Formula, Case, Theory, Remark, Shift in the O K-edge absorption threshold with respect to the same atom without the defect [eV], Shift in the center of gravity of the O K-edge absorption relative to the same atom without the defect [eV]
amorphous Ga-Zn oxide (Ga:Zn = 1:5), "O atom (neighbours Ga at 1.81 Å (which has 4 O), Zn at 1.95 Å (4 O), Zn at 1.95 Å (4 O); 3.22 Å from the defect) at an O vacancy (charge 0; the missing O was bonded to 1 Ga and 3 Zn; nearest metals Zn at 1.4 Å, Zn at 1.8 Å, Zn at 1.9 Å, Ga at 3.0 Å and Zn at 3.4 Å)", LAK with a full core hole on r²SCAN geometries, such values missed their lab check; a learned potential made the glass; includes a lasting rearrangement of the glass, -0.42, -0.08
amorphous InGaZnO_x (In/Ga/Zn molar ratio 1/3/6), "O atom (of a hydroxyl; neighbours Zn at 2.02 Å (which has 4 O), Zn at 2.08 Å (4 O), In at 2.46 Å (5 O); H at 0.989 Å; 0.99 Å from the defect) at interstitial H (charge +1; as a hydroxyl; nearest metals Zn at 2.2 Å, Zn at 2.4 Å, Ga at 2.4 Å, In at 2.7 Å and Zn at 2.8 Å)", r²SCAN with half a core hole, such values missed their lab check; a learned potential made the glass, 1.44, 1.22
amorphous In-Ga oxide (In:Ga = 1:2), "O atom (neighbours Ga at 1.78 Å (which has 4 O), Ga at 1.79 Å (4 O); 3.12 Å from the defect) at an O vacancy (charge +2; the missing O was bonded to 2 In and 1 Ga; nearest metals In at 2.2 Å, In at 2.3 Å, Ga at 2.8 Å, Ga at 3.3 Å and Ga at 3.5 Å)", r²SCAN with half a core hole, such values missed their lab check; a learned potential made the glass; includes a lasting rearrangement of the glass, -1.49, -0.60
amorphous InGaZnO_x (In/Ga/Zn molar ratio 1/1/4), "O atom (neighbours Ga at 1.90 Å (which has 4 O), Ga at 1.93 Å (4 O), Zn at 2.04 Å (4 O), In at 2.33 Å (5 O); 3.16 Å from the defect) at an O vacancy (charge 0; the missing O was bonded to 2 In and 2 Zn; nearest metals In at 1.5 Å, Zn at 1.8 Å, Zn at 2.2 Å, Ga at 3.0 Å and In at 3.1 Å)", r²SCAN with half a core hole, such values missed their lab check; a learned potential made the glass, 0.82, 0.45
amorphous InGaZnO_x (In/Ga/Zn molar ratio 1/4/1), "O atom (of a hydroxyl; neighbours Ga at 2.08 Å (which has 5 O), In at 2.18 Å (5 O), In at 2.38 Å (6 O); H at 0.989 Å; 0.99 Å from the defect) at interstitial H (charge +1; as a hydroxyl; nearest metals Ga at 2.4 Å, Zn at 2.5 Å, In at 2.6 Å, In at 2.8 Å and Zn at 3.4 Å)", LAK with a full core hole on r²SCAN geometries, such values missed their lab check; a learned potential made the glass, 2.23, 0.83
amorphous InGaZnO_x (In/Ga/Zn molar ratio 2/1/2), "O atom (neighbours Ga at 1.89 Å (which has 5 O), Zn at 2.07 Å (3 O), Zn at 2.07 Å (4 O), Zn at 2.12 Å (5 O), Zn at 2.32 Å (4 O); 3.16 Å from the defect) at an O vacancy (charge 0; the missing O was bonded to 1 Ga and 3 Zn; nearest metals Zn at 1.2 Å, Ga at 1.9 Å, Zn at 2.3 Å, Zn at 2.6 Å and Zn at 3.6 Å)", r²SCAN with half a core hole, such values missed their lab check; a learned potential made the glass, -0.04, -0.13
a-Ga₂O₃, "O atom (neighbours Ga at 1.83 Å (which has 4 O), Ga at 1.94 Å (5 O), Ga at 2.09 Å (5 O); 1.63 Å from the defect) at an O vacancy (charge +2; the missing O was bonded to 3 Ga; nearest metals Ga at 1.9 Å, Ga at 1.9 Å, Ga at 2.0 Å, Ga at 3.1 Å and Ga at 3.2 Å)", LAK with a full core hole on r²SCAN geometries, such values missed their lab check; a learned potential made the glass, -0.13, -0.16
amorphous Ga-Zn oxide (Ga:Zn = 5:1), "O atom (of a hydroxyl; neighbours Ga at 1.87 Å (which has 5 O), Ga at 1.94 Å (5 O); H at 0.994 Å; 0.99 Å from the defect) at interstitial H (charge +1; as a hydroxyl; nearest metals Ga at 2.4 Å, Ga at 2.4 Å, Ga at 2.6 Å, Zn at 2.7 Å and Zn at 3.1 Å)", r²SCAN with half a core hole, such values missed their lab check; a learned potential made the glass, 1.88, 2.18
amorphous In-Ga-Zn oxide (In:Ga:Zn = 2:1:1), "O atom (of a hydroxyl; neighbours In at 2.12 Å (which has 6 O), In at 2.12 Å (6 O); H at 0.966 Å; 0.97 Å from the defect) at interstitial H (charge +1; as a hydroxyl; nearest metals In at 2.5 Å, In at 2.5 Å, Ga at 2.5 Å, Ga at 2.5 Å and In at 2.9 Å)", r²SCAN with a full core hole, such values missed their lab check; a learned potential made the glass, 1.83, 0.59
amorphous InGaZnO4 (cooled at 270 K/ps), "O atom (neighbours Ga at 1.99 Å (which has 5 O), In at 2.06 Å (4 O), In at 2.07 Å (5 O); 3.16 Å from the defect) at an O vacancy (charge 0; the missing O was bonded to 2 In, 1 Ga and 1 Zn; nearest metals Zn at 1.8 Å, In at 1.9 Å, In at 2.7 Å, Ga at 3.3 Å and Ga at 3.5 Å)", r²SCAN with a full core hole, such values missed their lab check; a learned potential made the glass; includes a lasting rearrangement of the glass, -0.55, 0.14
amorphous In-Ga-Zn oxide (In:Ga:Zn = 3:2:1), "O atom (neighbours Ga at 1.87 Å (which has 4 O), Zn at 1.95 Å (4 O), In at 2.07 Å (4 O); 3.2 Å from the defect) at an O vacancy (charge +2; the missing O was bonded to 1 In and 2 Ga; nearest metals In at 1.9 Å, Ga at 2.2 Å, Ga at 2.7 Å, Ga at 3.4 Å and Ga at 3.5 Å)", r²SCAN with half a core hole, such values missed their lab check; a learned potential made the glass; includes a lasting rearrangement of the glass, 0.70, -0.25
amorphous In-Ga oxide (In:Ga = 1:5), "O atom (of a hydroxyl; neighbours Ga at 1.91 Å (which has 4 O), Ga at 1.97 Å (5 O); H at 0.999 Å; 1.0 Å from the defect) at interstitial H (charge +1; as a hydroxyl; nearest metals Ga at 2.3 Å, Ga at 2.4 Å, Ga at 2.5 Å, In at 3.1 Å and In at 3.2 Å)", LAK with a full core hole on r²SCAN geometries, such values missed their lab check; a learned potential made the glass, 2.07, 1.23
a-GaZnO (Ga:Zn = 1:2), "O atom (of a hydroxyl; neighbours Ga at 1.88 Å (which has 4 O), Zn at 1.96 Å (4 O); H at 0.993 Å; 0.99 Å from the defect) at interstitial H (charge +1; as a hydroxyl; nearest metals Zn at 2.4 Å, Ga at 2.4 Å, Zn at 2.5 Å, Zn at 2.7 Å and Ga at 2.9 Å)", r²SCAN with half a core hole, such values missed their lab check; a learned potential made the glass, 2.06, 1.63
a-InZnO (In:Zn = 1:1), "O atom (of a hydroxyl; neighbours Zn at 1.98 Å (which has 4 O), In at 2.15 Å (5 O), Zn at 2.20 Å (4 O); H at 1.004 Å; 1.0 Å from the defect) at interstitial H (charge +1; as a hydroxyl; nearest metals Zn at 2.5 Å, Zn at 2.5 Å, In at 2.6 Å, Zn at 2.9 Å and Zn at 2.9 Å)", r²SCAN with half a core hole, such values missed their lab check; a learned potential made the glass, 2.11, 1.40
amorphous InGaZnO_x (In/Ga/Zn molar ratio 3/1/1), "O atom (neighbours Zn at 2.06 Å (which has 4 O), In at 2.14 Å (6 O), In at 2.20 Å (5 O), In at 2.22 Å (5 O); 2.68 Å from the defect) at an O vacancy (charge +2; the missing O was bonded to 2 In and 2 Zn; nearest metals Zn at 2.2 Å, In at 2.5 Å, Zn at 2.6 Å, In at 2.7 Å and Zn at 3.6 Å)", r²SCAN with half a core hole, such values missed their lab check; a learned potential made the glass, -0.36, -0.24
a-GaZnO (Ga:Zn = 1:1), "O atom (of a hydroxyl; neighbours Ga at 1.88 Å (which has 5 O), Zn at 2.12 Å (4 O); H at 0.970 Å; 0.97 Å from the defect) at interstitial H (charge +1; as a hydroxyl; nearest metals Ga at 2.4 Å, Zn at 2.7 Å, Ga at 2.8 Å, Zn at 2.8 Å and Ga at 3.4 Å)", r²SCAN with a full core hole, such values missed their lab check; a learned potential made the glass, 1.95, 0.62